{"compound": "gas-phase reaction Y(dmamp)3 → Y(dmamp)2 + dmamp", "system": "dmamp: 1-dimethylamino-2-methyl-2-propoxo", "method": "PBE0-D3(BJ)", "reactant Y-O distance to the leaving group [Å]": 2.115, "reactant Y-N distance to the leaving group [Å]": 2.682, "total bond order to the leaving ligand (Wiberg-Mayer analysis)": 0.92, "net charge on the dissociating ligand in the undissociated reactant from Bader analysis [e]": -0.75, "electronic bond dissociation energy without fragment relaxation [kJ mol⁻¹]": 565}
{"compound": "gas-phase reaction YCp2(OH) → YCp2 + OH", "method": "PBE0-D3(BJ)", "reactant Y-O distance to the leaving group [Å]": 2.019, "total bond order to the leaving ligand (Wiberg-Mayer analysis)": 0.97, "relaxed stretching force constant of the bond being broken [N/m]": 293, "net charge on the dissociating ligand in the undissociated reactant from Bader analysis [e]": -0.75, "electronic bond dissociation energy without fragment relaxation [kJ mol⁻¹]": 524}
{"compound": "gas-phase reaction Y(OAc)3 → Y(OAc)2 + OAc", "method": "PBE0-D3(BJ)", "reactant Y-O distance to the leaving group [Å]": 2.282, "total bond order to the leaving ligand (Wiberg-Mayer analysis)": 0.77, "net charge on the dissociating ligand in the undissociated reactant from Bader analysis [e]": -0.77, "electronic bond dissociation energy without fragment relaxation [kJ mol⁻¹]": 606}